r2SCAN meta-GGA predicts that the (112) face of Sr7Ca4W2Re2O24 (#88) (remark: may be polar) has a surface energy of 0.92 J/m².
r2SCAN meta-GGA gives the (021) face of gallium tungsten nitride GaWN3 (#9) (remark: may be polar) a surface energy of 1.27 J/m².
r2SCAN meta-GGA predicts that the (001) face of rhenium manganese boride ReMn2B (#63) has a work function of 3.57 eV.
r²SCAN+DMFT at 600 K gives the magnesium nickel oxide Mg4NiO5 (#12) (double counting: following, kelvin: 600) a magnetic ions' share of the states at the poorer edge of the gap by DMFT, taken as 0 if there is no gap or a wide band sets it of 60 %.